Formula, Symmetry, Functional, Remark, Result
Sc-Zr-Al compound Sc₃ZrAl₂, "P4/mmm, No. 123", DFT-r2SCAN, -, "unscreened plasma frequency 3.45 eV; square root of the mean-square Fermi velocity 3.86 ×10⁵ m/s; figure of merit ρ0λ 16.9 ×10⁻¹⁶ Ω m²; ħω_p,min 1.96 eV; Drude plasma energy (maximum over directions) 3.99 eV; resistivity scaling figure of merit ρλ for the best axis 13.0 ×10⁻¹⁶ Ω m²"
La-Ir-Ga-Sn compound La₃IrGa₃Sn₂, "P6̄2m, No. 189", DFT-r2SCAN, "metallic, and in good metals electrons carry most of the heat", "Pugh ratio (K/G) 1.77; longitudinal acoustic velocity 3.73 km/s; shear sound velocity 2.12 km/s; vm 2.35 km/s; Debye temperature θD 240 K; κph,min 0.52 W/m-K"
potassium calcium neptunium chloride KCaNpCl₆, "P3̄1c, No. 163", r2SCAN+rVV10 shifted to the HSE06 gap, -, photon energy hν at the 1 per micron onset of direct absorption 4.92 eV; theoretical excess of the optical onset over the energy gap 1.09 eV; photon energy hν at the 10 per micron onset of direct absorption 5.24 eV; α_direct at λ = 589 nm 0.00 per μm; ideal solar conversion efficiency of a 0.5 micron thick PV cell without phonon-assisted absorption 0.0 %
rubidium iridium fluoride Rb₃IrF₇, "Cm, No. 8", DFT-r2SCAN, -, magnetic moment on the iridium atom 0.51 μB